Simulation summary

Formula & Space group & Theory & Remark & Magnetization M [Bohr magnetons per atom] \\
\hline
YBi14MoAs8S12 & Cm & r2SCAN+rVV10 & the magnetic order is undecided & 0.08 \\
Ti3WC4 & P6_3/mmc & DFT (PBEsol) & - & 0.00 \\
ScRhB2 & Pnma & DFT (r2SCAN) & - & 0.00 \\
Li2WN2 & P6_3/mmc & DFT (r2SCAN) & - & 0.00 \\
BaAuC6 & R3m & r2SCAN+rVV10 & - & 0.00 \\
TlIn2F7 & Cmmm & r2SCAN+rVV10 & - & 0.00 \\
KTe2 & I4/mcm & DFT (r2SCAN) & - & 0.00 \\
CaAgN & I4/mmm & DFT (r2SCAN) & - & 0.00 \\